compound	space group	case	functional	remark	result
zinc-blende GaAs	F-43m	interstitial As, charge +1, atom: As with 1 Ga at 2.30 Å and 2 As at 2.43 Å, part of the defect	r2SCAN ΔSCF	such values missed their lab check; one k-point can split like atoms by about 0.3 eV	As 3d core-level shift (CLS) referenced to the ideal bulk crystal 0.38 eV; initial-state term of ΔE_B(As 3d) (defective minus perfect crystal) 0.42 eV; screening contribution to the As 3d binding-energy shift with respect to the pristine crystal -0.04 eV
Al2O3 on As-terminated In0.5Ga0.5As(001)	-	As atom (bonded to 2 Ga at 2.48 to 2.50 Å and 2 In at 2.62 to 2.63 Å; 9.7 Å into the In0.5Ga0.5As from the interface) in a stack	PBEsol ΔSCF on HSE06 geometries	atoms' shifts narrowly missed their lab check; one small model of the interface; the alloy is an ordered stand-in	As 3d core-level shift with respect to the mean binding energy in the In0.5Ga0.5As interior 0.01 eV; arsenic 3d binding energy shift excluding final-state effects, measured from the average line inside the In0.5Ga0.5As 0.01 eV; As 3d binding-energy shift due to final-state effects (reference: average line inside the In0.5Ga0.5As) 0.00 eV
epitaxial Al0.25Ga0.75As constrained to the in-plane lattice of its GaAs(001) substrate	-	As atom (bonded to 1 Al at 2.45 Å and 3 Ga at 2.46 Å; 2.1 Å into the Al0.25Ga0.75As from the interface) in a stack	PBEsol ΔSCF on HSE06 geometries	atoms' shifts narrowly missed their lab check; one small model of the interface; the alloy is an ordered stand-in; includes this model's interface dipole	As 3d core-level shift with respect to the mean binding energy in the GaAs interior -0.04 eV; arsenic 3d binding energy shift excluding final-state effects, measured from the average line inside the GaAs -0.09 eV; As 3d binding-energy shift due to final-state effects (reference: average line inside the GaAs) 0.05 eV
wurtzite GaN	-	As-for-N substitution paired with a P-for-N substitution (As_N–P_N), charge +2, atom: As with 4 Ga at 2.31 to 2.52 Å and 1 P at 2.46 Å, part of the defect	HSE06 ΔSCF on r2SCAN geometries	such values missed their lab check	As 3d core-level shift with respect to As_Ga in the +2 charge state -3.01 eV
CuAu-I ordered InGaAs2	-	As vacancy paired with the In vacancy (V_As–V_In), In and Ga in alternate (001) planes (the real alloy is mostly random), charge 0, atom: As with 2 Ga at 2.44 to 2.46 Å and 1 In at 2.60 Å, 2.2 Å from the defect	HSE06 ΔSCF on r2SCAN geometries	such values missed their lab check; one k-point can split like atoms by about 0.3 eV	As 3d core-level shift (CLS) referenced to the ideal bulk crystal -0.63 eV
4H-SiC	P63mc	As-for-Si substitution paired with the N interstitial (As_Si–N_i), 4H polytype, charge 0, on the Si site with 4 C at 1.89 to 1.90 Å, atom: As with 4 C at 1.88 to 1.93 Å, part of the defect	PBEsol ΔSCF on r2SCAN geometries	such values missed their lab check	As 3d core-level shift with respect to As_Si in the +1 charge state -0.75 eV
cubic BAs	F-43m	Ge on B's site, charge +1, atom: As with 3 B at 2.05 Å and 1 Ge at 2.32 Å, 2.3 Å from the defect	HSE06 ΔSCF on r2SCAN geometries	such values missed their lab check	As 3d core-level shift (CLS) referenced to the ideal bulk crystal 0.61 eV
pseudomorphic AlAs on GaAs(001)	-	As atom (bonded to 4 Al at 2.46 Å; 2.1 Å into the AlAs from the interface) in a stack	r2SCAN ΔSCF on HSE06 geometries	atoms' shifts narrowly missed their lab check; one small model of the interface; includes this model's interface dipole	As 3d core-level shift with respect to the mean binding energy in the GaAs interior -0.11 eV